- OH-terminated α-cristobalite SiO₂(101) with 4.9 OH nm⁻² as single silanols, reaction O-H* + Mg(EtCp)2 → O-Mg(EtCp)* + EtCpH (first ligand exchange), 1.63 nm² cell: transition-state theory on rev-vdW-DF2//r2SCAN+rVV10 (remark: r2SCAN+rVV10 missed its lab check on barriers; the products lie above the transition state) base-10 logarithm of the forward reaction rate constant (s⁻¹) from the adsorbed complex at 100 °C 11.4, base-10 logarithm of the forward reaction rate constant (s⁻¹) from the adsorbed complex at 200 °C 11.7, base-10 logarithm of the forward reaction rate constant (s⁻¹) from the adsorbed complex at 300 °C 11.9, base-10 logarithm of the forward reaction rate constant (s⁻¹) from the adsorbed complex at 400 °C 12.0
- amorphous Ga-Zn oxide (Ga:Zn = 1:5), Zn atom (bonded to 4 O; 3.93 Å from the defect) at interstitial H (charge -1; as a hydroxyl; nearest metals Zn at 2.4 Å, Zn at 2.5 Å, Zn at 2.5 Å, Zn at 2.6 Å and Ga at 2.8 Å): DFT (r2SCAN) (remark: such values missed their lab check; a learned potential made the glass; metals trap two of the electrons, and in HSE06 such forms are almost never as stable as charge +1; includes a lasting rearrangement of the glass) ⁶⁷Zn NMR quadrupolar coupling parameter C_Q -13.7 MHz, quadrupole asymmetry parameter η 0.37
- substitutionally Si-doped MgZnO₂ (Pmc21, 6.25% of Zn sites, 1.3×10²¹ cm⁻³), ordered alloy, periodic array of neutral dopants, at the undoped r2SCAN lattice, no spin-orbit coupling: DFT (r2SCAN) (remark: not checked against measurements) doped-to-undoped band velocity ratio at the Fermi surface, corrected for supercell band folding 0.99, Fermi-surface spectral weight of the unfolded band 94 %, site-projected band weight on Si (Fermi surface) 0.8 %, Fermi-surface band character from the original atom on the dopant site, before substitution 1.8 %
- H elimination from adsorbed Pt(CH₃)₂(CO)₂ to adsorbed Pt(CH₂)(CH₃)(CO)₂ on Si-terminated PtSi(011) (lattice axes b < a < c) carrying 15.8 preadsorbed Si/nm², 1.58 nm² cell: rev-vdW-DF2 (remark: this method missed its lab check on clean surfaces' barriers; the surface itself rearranges; the search may have missed a lower arrangement of the layer; a lower path, on which other bonds change too, may exist; it binds differently on the clean surface) ΔE_a,app (covered − clean), with gas-phase reference states 1.03 eV